amorphous phase of InGaZnO₄ (270 K/ps quench), O atom (neighbours Ga at 1.88 Å (which has 3 O), Zn at 2.07 Å (4 O), In at 2.34 Å (6 O), In at 2.39 Å (5 O); 2.88 Å from the defect) at an O vacancy holding one H (charge +1; as H on metal; the missing O was bonded to 1 In and 2 Ga; nearest metals Ga at 1.8 Å, Ga at 2.0 Å, In at 2.5 Å, In at 3.2 Å and Zn at 3.2 Å) | r²SCAN (remark: not checked against measurements; a learned potential made the glass; includes a lasting rearrangement of the glass; without the cell's charged background, about 0.2 eV higher per unit of positive charge; with the core hole its sign may differ) | initial-state chemical shift of the O 1s binding energy from its mean in the defect-free film 0.69 eV | initial-state chemical shift of the O 1s XPS binding energy from the same atom's defect-free value 1.39 eV